Computed values

formula & space group & system & functional & remark & result \\
\hline
Nb6CP5 & P2/m & - & SCAN & doubtful: the average over energy may be far from the value at the Fermi level itself, and can even change the other way & density of states within about 0.4 eV of the Fermi level 0.542 states/eV per atom \\
LaIr3 & R-3m & +0.8% biaxial strain in the (0001) plane & optB88-vdW & doubtful: the average over energy may be far from the value at the Fermi level itself, and can even change the other way & density of states within about 0.4 eV of the Fermi level 0.860 states/eV per atom \\
RuIr3O8 & C2/m & [001]–[100] shear strain: +3% & TPSS & - & density of states within about 0.4 eV of the Fermi level 0.469 states/eV per atom \\
AgInFe4O8 & F-43m & - & PBE & not the ground state; doubtful: the average over energy may be far from the value at the Fermi level itself, and can even change the other way & density of states within about 0.4 eV of the Fermi level 0.761 states/eV per atom; spin polarisation near the Fermi level -0.96 % \\
Cr7MoN8 & Cm & - & LDA & doubtful & density of states within about 0.4 eV of the Fermi level 0.623 states/eV per atom \\
ordered Pd2Ge0.5Si0.5 & Pmmn & under 4 GPa & revTPSS & - & density of states within about 0.4 eV of the Fermi level 0.435 states/eV per atom \\
Ta4Ti3C7 & Cm & -3% biaxial strain parallel to (001), zero out-of-plane strain & PBEsol & - & density of states within about 0.4 eV of the Fermi level 0.281 states/eV per atom; mean in-plane stress, positive in tension -26.39 GPa \\
Nb3WO8 & C2/m & -2.25% biaxial strain parallel to (001), zero out-of-plane strain & WC & - & density of states within about 0.4 eV of the Fermi level 0.417 states/eV per atom \\
MgTi4O8 & R-3m & - & LDA & - & density of states within about 0.4 eV of the Fermi level 0.336 states/eV per atom \\
Pb3Si4C5Ge2 & Cm & - & r2SCAN & - & density of states within about 0.4 eV of the Fermi level 0.243 states/eV per atom \\
KNi2Hg9 & P6/mmm & - & r2SCAN+rVV10 & - & density of states within about 0.4 eV of the Fermi level 0.433 states/eV per atom \\
K3TaBi2O9 & P4/mmm & on the lattice of K3TaNb2O9 & r2SCAN & doubtful & density of states within about 0.4 eV of the Fermi level 0.070 states/eV per atom \\
AuSbAsCl & P3m1 & under 4 GPa & r2SCAN+rVV10 & - & density of states within about 0.4 eV of the Fermi level 0.383 states/eV per atom \\
ZnGa4 & Ccce & on the lattice of AuGa4 & PBEsol & - & density of states within about 0.4 eV of the Fermi level 0.380 states/eV per atom \\
W3NbSe2Te6 & Pm & - & PBE+D3(BJ) & - & density of states within about 0.4 eV of the Fermi level 0.316 states/eV per atom \\
Hf4AlN3 & P63/mmc & +1.5% biaxial strain in the (0001) plane, other dimensions held & r2SCAN & - & density of states within about 0.4 eV of the Fermi level 0.238 states/eV per atom \\